4H-SiC in P63mc, started as P63mc (form 1) by GW (G0W0 from PBE) → computed smallest valence-to-conduction band gap at the same k-point 4.314 eV; vs measured: SiC (3C, F-43m): smallest direct gap 6.0 eV (298 K)